First-principles data

GaN, defect pair of a S substitutional on N and a Ga-site vacancy (S<sub>N</sub>–V<sub>Ga</sub>), charge 0, spin 1, about C1 symmetry, nucleus: Ga with 4 N at 1.93 to 1.95 Å, 1.93 Å from the atom with the most spin by DD-PBE0 on HSE06 geometries => quadrupole coupling eQVzz/h of ⁶⁹Ga 9.58 MHz, net spin on the atom (in its Voronoi cell) -0.004 electrons